Simulation summary

DD-RSH-CAM run on BiSbTe3 (P2/m), N_Te defect, ordered alloy, Wyckoff 2n, coordinated by 1 Sb and 2 Bi at an average distance of 3.04 Å finished: r_min(N–Sb), charge state q = -1 = 2.05 angstrom, off-centre displacement of the N atom at charge -1 = 0.99 angstrom